NbRu3Co2Al4 in P4mm, (110) surface, 6.4 Å film
functional: r2SCAN
remark: doubtful: the cells may be in different spin or electronic states, so their differences needn't come from the stated change
surface energy: 2.3 J/m^2

Cs4Cl3Br(100) surface in I4/mmm, tetragonal, film thickness 3.5 Å
functional: MACE-MPA-0 (machine-learned potential)
surface energy: 0.1 J/m^2

Mo3GeSi5(010) surface in Imm2, orthorhombic, film thickness 9.6 Å
functional: PBEsol
surface energy: 3.0 J/m^2

Mg2B(11-20) surface in P-3m1, trigonal, film thickness 7.8 Å
functional: PET-MAD-S 1.6 (machine-learned potential)
surface energy: 1.2 J/m^2

WPt2Ni2 in C2/m, (110) surface, 9.5 Å film
functional: HSEsol
remark: doubtful: it includes the strain energy of another functional's geometry
surface energy: 3.0 J/m^2

Hg3ZnSe2Te2(11-20) surface in R3m, rhombohedral, film thickness 6.6 Å
functional: r²SCAN+rVV10
remark: doubtful: it includes the strain energy of another functional's geometry
surface energy: 0.3 J/m^2

ScHfCuGa(110) surface in F-43m, cubic, film thickness 4.6 Å
functional: r2SCAN
surface energy: 1.5 J/m^2

RbCl2(100) surface in I4/mmm, tetragonal, film thickness 4.5 Å
functional: HISS
remark: doubtful: it includes the strain energy of another functional's geometry
surface energy: 0.2 J/m^2

Na3Ba3As2Bi(10-10) surface in P-62m, hexagonal, film thickness 21.2 Å
functional: PET-OMat-S (machine-learned potential)
surface energy: 0.4 J/m^2

famatinite-type InGa3N4(100) surface, film thickness 6.9 Å
functional: r2SCAN
surface energy: 2.6 J/m^2

HfCu2Si2(100) surface in I4/mmm, tetragonal, film thickness 7.4 Å
functional: LDA
remark: doubtful: it includes the strain energy of another functional's geometry
surface energy: 2.3 J/m^2

YHf2Zr3N6(100) surface in C2/m, monoclinic, film thickness 6.9 Å
functional: PBEsol
surface energy: 1.7 J/m^2